Simulation summary

Within HSE06, Pb on Ge's site in diamond-cubic Ge (Fd-3m) (neutral) is found to have an interatomic separation r(Pb-Ge) for the 4 Ge atoms closest to Pb of 2.63 angstrom and a stretching force constant between lead and each of its 4 nearest germanium atoms of 7.5 eV/Å².